First-principles data

With LC-ωPBE + transition-state theory with a kT/h prefactor, we obtain for a C dangling bond (backed by three Si) near the interface of SiO2 on the polar faces of 4H-SiC (model 4) (0.8 Å into the 4H-SiC from interface 2, the C face, (000-1), of 4H-SiC against SiO2, total charge 0, reaction: C• + H2 → C-H + H) (remark: one path at one site in one model; the same calculation in HSE06 missed its lab check) a log10 of the zero-point-energy-corrected forward reaction frequency in Hz (s⁻¹) at 125 °C of 6.4, a log10 of the zero-point-energy-corrected forward reaction frequency in Hz (s⁻¹) at 400 °C of 9.3, a log10 of the reverse-reaction rate per second with zero-point vibrational energy correction, 125 °C of 4.2 and a log10 of the reverse-reaction rate per second with zero-point vibrational energy correction, 400 °C of 8.0.
Calculations on the reaction [C5H15N2Si]* + Ru(tmm)(CO)3 → [C5H15N2Si]Ru(tmm)(CO)2* + CO (Ru(tmm)(CO)3 = tricarbonyl(trimethylenemethane)ruthenium) at a full inhibitor layer of tris(dimethylamino)(methyl)silane (bound by SiMe(NMe2)3 + H* → SiC5H15N2* + C2H7N; 1.4 per nm²), less one molecule per cell, on amorphous SiO$_{2}$ film surface with an areal OH density of 4.1/nm² (1.45 nm² periodic slab model) with rev-vdW-DF2//r²SCAN+rVV10 (remark: not checked against measurements; an unconfirmed saddle; one patch of a glass that a learned potential made; the slab has a lower form) yield an apparent activation energy relative to the separated reactants of 1.86 eV and an E$_{a}$ from the adsorbed state of 2.56 eV.
Calculations on a single Ru adatom on the Cu_0.75Zr_0.25 top layer of Cu(111) with RPBE (remark: not checked against measurements; the adatom is metastable, as it's lower once it enters or rearranges the surface; the added element's arrangement is assumed) yield an adatom migration barrier for hopping in the most favourable direction of 0.257 eV and an activation barrier for atomic exchange between the adatom and the surface layer of 0.463 eV.
With HSE06 on r²SCAN geometries, we obtain for an O atom (bonded to 1 In and 3 Zn at 1.89 to 2.40 Å) in low-density a-InGaZnO$_{4}$ (ρ = 5.24 g/cm³) (pristine, quenched model 3) (remark: such values missed their lab check; a learned potential made the glass) a C_Q (e²qQ/h) of ¹⁷O of 2.82 MHz.
Calculations on electron-impact ionization of (CF$_{3}$CO)$_{2}$O(g) with fragmentation (ion: CF$_{3}$CO$_{2}$⁺ as weakly associated fragments, neutral: CF$_{3}$CO, outgoing electrons: 2) (parent molecule: trifluoroacetic anhydride) with r²SCAN-D4//ωB97X-D3(BJ) yield a thermochemical onset at 0 K of 11.26 eV.
With detailed balance with unit sticking on r²SCAN+rVV10//rev-vdW-DF2, we obtain for the CH(CH$_{2}$CH$_{3}$)CH$_{2}$CH$_{2}$CH$_{2}$CH$_{2}$ ring adsorbed on Ni(111) (remark: the same calculation in rev-vdW-DF2 missed its lab check on binding energies) a lg(k$_{des}$/s⁻¹) at T = 200 °C of 7.3, a lg(k$_{des}$/s⁻¹) at T = 300 °C of 8.9 and a lg(k$_{des}$/s⁻¹) at T = 400 °C of 10.0.
Calculations on the gas-phase dissociation SiCl(SH)⁻ → SiCl⁻ + SH with ωB97M-V//ωB97X-D3(BJ) (remark: not checked against measurements) yield a reaction energy for dissociation at 0 K of 3.45 eV.
Calculations on an In atom (neighbours O at 2.05, 2.07, 2.21 and 2.46 Å; nearest metal Ga at 3.00 Å; 3.46 Å from the defect) with the most spin in its sphere at an O vacancy holding one H (charge 0; as H on metal; the missing O was bonded to 1 In and 2 Ga; nearest metals Ga at 1.9 Å, Ga at 1.9 Å, Zn at 3.0 Å, Ga at 3.1 Å and Ga at 3.2 Å) in amorphous oxide with a metal composition of In:Ga:Zn = 1:2:1 with HSE06 on r²SCAN geometries (remark: a learned potential made the glass; this form is never the stable one in HSE06) yield a local s spin magnetization inside the PAW sphere of 0.192 electrons, a p-orbital spin population in the atom's PAW sphere of 0.083 electrons and a d-orbital spin population in the atom's PAW sphere of 0.001 electrons.
Calculations on the reaction 2 Co(CH2CHCH2)(CO)3(g) + SiH2Cl2(g) → Co2Si(s) + C2H4(g) + 2 C2H2(g) + 6 CO(g) + H2(g) + 2 HCl(g) with r²SCAN+rVV10//rev-vdW-DF2 (remark: this method missed its lab check, putting depositions too far uphill) yield a ΔE$_{el}$ for the reaction of 10.44 eV, a reaction free energy at 200 °C with each gas at 1 bar of 3.64 eV, a reaction free energy at 300 °C with each gas at 1 bar of 2.38 eV and a reaction free energy at 400 °C with each gas at 1 bar of 1.14 eV.
Calculations on the reaction O-H* + Ru(PhEt)(Et-chd) → O-Ru(PhEt)(Et-chd·H)* (Ru(PhEt)(Et-chd) = (1-ethyl-1,4-cyclohexadiene)(ethylbenzene)ruthenium) on Cu$_{2}$O(100) with 5.6 bridging OH/nm² (model of native copper oxide) (1.43 nm² periodic slab model) with r²SCAN+rVV10 yield a Bader net atomic charge of the reacting O at the saddle point of -1.10 e, a Bader net atomic charge of the reacting H at the saddle point of 0.14 e, a Bader net atomic charge of the reacting Ru at the saddle point of 0.80 e and a Bader net atomic charge of the reacting C at the saddle point of -0.09 e.
With PBEsol on rescaled r²SCAN geometries, we obtain for a free-standing 3.98 nm thick (110) film of Ta in Im-3m (17 atomic layers, 300 K, current along [001]) (remark: not checked against measurements) a width-normalized ballistic conductance at ΔE$_{F}$ = -0.2 eV of 96.8 G₀/nm, a width-normalized ballistic conductance at ΔE$_{F}$ = -0.1 eV of 92.4 G₀/nm, a width-normalized ballistic conductance at ΔE$_{F}$ = +0.1 eV of 82.3 G₀/nm and a width-normalized ballistic conductance at ΔE$_{F}$ = +0.2 eV of 77.7 G₀/nm.
Calculations on the gas-phase dissociative electron attachment e⁻ + SiMe3(NHtBu) → SiMe3 + NHtBu⁻ with ωB97M-V//ωB97X-D3(BJ) (remark: not checked against measurements) yield a thermochemical onset at 0 K of 3.72 eV.